We ran hybrid DFT (HSE06) on In interstitial near the amorphous HfO2/amorphous InGaZn4O7 interface (2.7 Å into the amorphous HfO2 from interface 1, bonded to 5 O at charge +3, bonded to 2 Hf + 3 O at charge +1) (remark: one site in one model; not converged with the cell's size; this method missed its lab check) and found that its effective correlation energy U (charge +2) is -2.05 eV.

We ran hybrid DFT (HSE06) on a pair made of an aluminum vacancy and boron incorporated on the aluminum sublattice in wurtzite AlN (charge -1, spin 1, about C1 symmetry, nucleus: B with 4 N at 1.59 to 1.66 Å, part of the defect, 1.59 Å from the atom with the most spin) (remark: in a test radical the isotropic part was over 25% off the all-electron value) and found that its principal ¹¹B hyperfine value (smallest in size) is -9.16 MHz, its principal ¹¹B hyperfine value (middle in size) is -12.7 MHz, its principal ¹¹B hyperfine value (largest in size) is -13.6 MHz and its core-polarization part of the isotropic ¹¹B hyperfine coupling is 1.08 MHz.

We ran rev-vdW-DF2 on the band of the bend of CH bonded to two C and two W (mixed with the bend of CH bonded to two C and W; the highest in wavenumber of 5 such; 2 modes per cell) at the reacting site after the step RuCp2 → Ru(C5H5)* + C5H5* on W(110) with no preadsorbed species (supercell cross-section 1.1 nm²) (remark: not checked against measurements; the product may have lower forms) and found that its infrared intensity (per cell, field normal to the surface) is 0.1 km/mol.

When a tantalum interstitial in sphalerite (ZnS) is calculated with r²SCAN with HSE06 band edges (remark: a lower state may be missing; a charge may not be stable; a further charge may be stable), the highest stable charge is 5 e.

When the Ga PKA in GaN (P63mc) (wurtzite lattice, 4 N nearest neighbours, simulation cell of 192 atoms at 0 K, initial velocity at roughly 3° to [0001] and 3° to the direction towards a bonded neighbour, along a line passing 0.1 Å from the N atom 1.9 Å in front, a single 42.8 eV recoil event) is calculated with DFT (r2SCAN) (remark: not checked against measurements), the potential energy over the perfect crystal's (at the trajectory's highest frame) is 33.27 eV.

When the reaction Hf(NMe3)2* + 4 F* → Hf vacancy + HfF4(NMe3)2(g) at a top Hf atom (originally bonded to 6 F; already out on the surface, 6.3 Å from its lattice site) on m-HfO2(-111) fluorinated to 18.3 F per nm² (restructured surface, 1.31 nm² supercell) is calculated with RPBE//r²SCAN+rVV10 (remark: not checked against measurements; includes a rearrangement of the surface; the surface has many rebuilt forms, and lower ones may exist; the surface is metastable, as it has a lower form), the desorption energy of the etch product is 0.34 eV.

We ran hybrid DFT (HSE06) on silver incorporated on the antimony sublattice in rhombohedral Sb2Te3 and found that its distance from the Ag atom to its nearest neighbour, Te (charge -2) is 2.85 Å and its displacement of the Ag atom from the lattice site (charge -2) is 0.34 Å.

When Rh-doped Mo(100) (one substitutional dopant, site 3.0 Å below the surface) is calculated with rev-vdW-DF2 (remark: this method missed its lab check on pure metals), the substitution energy (Rh taken from solid Rh, Mo returned to solid Mo) is 0.60 eV and the segregation energy (from the like site 4.6 Å deep, negative if this site is favored) is 0.26 eV.

We ran r²SCAN+rVV10 on the band of the Ga-O stretch of O bonded to Al, Ga and In (mixed with the Al-O stretch of O bonded to Al, Ga and In; skeletal bend at In bonded to five O; one mode per cell) at the reacting site before the step O-H* + O-AlMe2* → (O)2AlMe* + CH4 (earlier: AlMe3 monomer binds at O-H and loses Me as CH4) on amorphous InGaZnO4 with 6.9 OH per nm² (1.2 nm² cell) (remark: one small patch, and a learned potential made the glass; noisy force constants) and found that its Cartesian force constant between the bond's two atoms (along the bond) is 15.9 eV/Å² and its share of the named motion in the band is 35 %.

We ran harmonic transition-state theory on rev-vdW-DF2 on CH3CH2I(a) → C2H5(a) + I(a) on the Rh(111) surface with a preadsorbed iodine density of 5.0 atoms/nm² (cell cross-section 1.01 nm^2) (remark: this method missed its lab check on clean surfaces' barriers) and found that its log10 of the forward rate constant in s⁻¹ (200 °C) is 6.3, its log10 of the forward rate constant in s⁻¹ (300 °C) is 7.6, its log10 of the forward rate constant in s⁻¹ (400 °C) is 8.4 and its log10 of the backward rate constant in s⁻¹ (300 °C, per site at unit coverages) is 5.1.

We ran DFT (r2SCAN) on an O atom (bonded to 1 Ga and 3 Zn; 3.87 Å from the defect) at an O vacancy holding one H (charge +1; as H on metal; the missing O was bonded to 1 Ga and 3 Zn; nearest metals Zn at 1.9 Å, Ga at 2.0 Å, Zn at 2.0 Å, Zn at 2.4 Å and Zn at 3.1 Å) in amorphous Ga-Zn-O with Ga:Zn = 1:5 (remark: not checked against measurements; a learned potential made the glass; without the cell's charged background, about 0.2 eV higher per unit of positive charge; with the core hole its sign may differ) and found that its initial-state O 1s binding-energy shift (relative to its element's mean in the defect-free film) is 0.84 eV and its initial-state O 1s binding-energy shift (relative to the same atom without the defect) is -0.12 eV.

We ran r²SCAN+rVV10 on the band of the symmetric Mo-Cl stretch of Cl bonded to Mo and Ru (one mode per cell) at the reacting site after the step MoCl3* → MoCl2* + Cl* (earlier: MoCl5 dissociates at its bond to Cl, then the fragment gives Cl to the face) on Ru(0001) with no preadsorbed species (supercell cross-section 1.0 nm²) (remark: other bonds also changed, which the equation doesn't show; the product may have lower forms) and found that its mean length of the stretching bonds is 2.352 Å, its Cartesian force constant between the bond's two atoms (along the bond) is 8.3 eV/Å² and its share of the named motion in the band is 58 %.

We ran hybrid DFT (HSE06) on a pair made of a hydrogen interstitial and sulfur incorporated on the oxygen sublattice in quartz (SiO2) (P3221) (charge 0, spin 1/2, about C1 symmetry, nucleus: O with 2 Si at 1.61 Å, 2.57 Å from the atom with the most spin) (remark: this charge is never the stable one) and found that its principal ¹⁷O hyperfine value (smallest in size) is -4.08 MHz, its principal ¹⁷O hyperfine value (middle in size) is -4.13 MHz, its principal ¹⁷O hyperfine value (largest in size) is -13.9 MHz and its core-polarization part of the isotropic ¹⁷O hyperfine coupling is 2.33 MHz.

When an O atom (of a hydroxyl; neighbours Ga at 1.90 Å (which has 4 O), Ga at 1.95 Å (5 O); H at 0.967 Å; 0.97 Å from the defect) at interstitial H (charge +1; as a hydroxyl; nearest metals Ga at 2.4 Å, Ga at 2.5 Å, Zn at 2.9 Å, In at 3.1 Å and Ga at 3.2 Å) in amorphous oxide with a metal composition of In:Ga:Zn = 1:2:1 is calculated with HSE06 on r²SCAN geometries (remark: such values missed their lab check; a learned potential made the glass; the sign means little, as η is near 1), the quadrupole coupling C_Q of ¹⁷O is 7.45 MHz and the field-gradient asymmetry η is 0.90.

We ran LAK on r²SCAN geometries on GaP (space group F-43m) doped with 7.7×10²⁰ cm⁻³ Ge occupying 3.12% of the P sublattice (periodic neutral impurities, r2SCAN lattice of the undoped host, spin-orbit coupling neglected) (remark: not checked against measurements) and found that its spectral weight kept by the unfolded band (at the Fermi surface) is 68 %, its share of the band on Ge (at the Fermi surface) is 13 % and its share of the band on the replaced atom before doping (at the Fermi surface) is 2.3 %.

We ran r²SCAN ΔSCF on r²SCAN+rVV10 geometries on an N atom (bonded to 2 C and Ta; one of 3 alike) of intact adsorbed Ta(NMe2)5 on clean Si(100)-p(2×2) with buckled dimers (surface concentration Γ = 0.85 nm⁻²) (remark: not checked against measurements; partly dissociated, with a bond stretched by over 18%; at best metastable, as a reacted form is lower; less sure, as electrons probably drifted into a level that the hole pulls down) and found that its core-level N 1s binding-energy shift (relative to N bonded to 2 C and Ta in gaseous Ta(NMe2)5, a mean over 5 such atoms) is 1.94 eV and its final-state (screening) part of the N 1s shift (relative to N bonded to 2 C and Ta in gaseous Ta(NMe2)5, a mean over 5 such atoms) is -1.58 eV.

We ran HSE06 ΔSCF on r²SCAN+rVV10 geometries on an O atom (bonded to Mo, and to La of the surface) of intact adsorbed MoO2Cl2 on hydroxylated h-La2O3(0001) with 10.0 OH nm⁻² (surface concentration Γ = 0.83 nm⁻²) (remark: its lab check passed, but had no case like this; one of several forms of this termination; the surface is metastable, as it has a lower form; partly dissociated, with a bond stretched by over 18%; the substrate's O line converged slowly; a bond of the surface opens; a little less sure, as it converged slowly) and found that its core-level O 1s binding-energy shift (relative to the substrate's own line) is 2.23 eV.

We ran rev-vdW-DF2 on the reaction CuI* + Al* → AlI* + Cu* on Al/Cu-terminated θ-CuAl2(101) (remark: this method missed its lab check) and found that its activation barrier from the separately adsorbed reactants is 0.32 eV.

When SiCl3 adsorbed on Si-terminated PtSi(011) (axes b < a < c) precovered with 10.1 Pt per nm² (1.58 nm² cell) is calculated with optB88-vdW//rev-vdW-DF2 (remark: the same calculation in rev-vdW-DF2 missed its lab check on clean surfaces; an adsorbed state may be short-lived), the formation energy (against HCl(g), SiH4(g) and H2(g)) is -4.58 eV and the change in adsorption energy from the clean surface (positive if weaker) is -0.95 eV.

When C at a vacancy of Au near Au on Al's site in AuAl (P21/m) (replacing one 2e Al atom whose nearest neighbor is Au at 2.59 Å, cell with β = 92°) is calculated with PBEsol + defect scattering theory (remark: not checked against measurements; less reliable, as a host atom has left its site; may depend on the cell's size), the residual resistivity in the dilute limit (averaged over directions) is 41.8 μΩ cm per at.%.

When the etch step HCl(g) → Cl (on 1 Zr) + H (on 1 O) (HCl splitting its H-Cl bond, starting over Zr and O) on hydroxylated monoclinic ZrO2(001), with 7.5 bridging OH per nm² (1.07 nm² cell) is calculated with HSE06-D3(BJ)//r²SCAN+rVV10, the computed gap of the thin slab with its surface states (before the step) is 5.52 eV, the highest occupied level of the slab (before the step, relative to vacuum) is -7.86 eV, the lowest unoccupied level of the slab (before the step, relative to vacuum) is -2.35 eV and the computed gap of the thin slab with its surface states (with the products adsorbed) is 5.18 eV.

We ran hybrid DFT (HSE06) on an N atom (bonded to 3 Si at 1.71 to 1.76 Å; 3.6 Å from the defect's centre; 5.3 Å into the amorphous Si3N4 from the interface at the N face (000-1) of GaN) at an N vacancy (charge -1; 3.7 Å into the amorphous Si3N4 from the interface at the Ga face (0001) of GaN) in a stack of Si3N4 on the polar faces of GaN (remark: one small model of the interface; includes a wider rearrangement of the stack; atoms move off their sites; a lower structure may be missing) and found that its intrinsic-atomic-orbital (IAO) charge of N (ground state) is -1.12 e.

We ran DFT (PBEsol) on O diffusion along the coincidence interface of Rh(111) with N-terminated WC-type TaN(0001) (matched at 16:13 surface cells, rotated by 13.9°, TaN strained by 1.5% and 1.5%) (remark: the same calculation in r2SCAN missed its lab check; an idealized interface) and found that its energy of the substitutional O above the most stable state of O there is 0.00 eV and its energy of the interstitial O above the most stable state of O there is 1.05 eV.

When gaseous TaCl4(dmae) (name: tetrachloro(2-dimethylaminoethoxo)tantalum) is calculated with G0W0@ωB97X-D3(BJ)//ωB97X-D3(BJ) (remark: not checked against measurements), the binding energy of occupied level 25 (counted from the highest, with levels of like energy grouped) is 24.1 eV, the binding energy of occupied level 26 (counted from the highest, with levels of like energy grouped) is 24.4 eV, the binding energy of occupied level 27 (counted from the highest, with levels of like energy grouped) is 24.7 eV, the binding energy of occupied level 28 (counted from the highest, with levels of like energy grouped) is 29.8 eV and the binding energy of occupied level 29 (counted from the highest, with levels of like energy grouped) is 31.4 eV.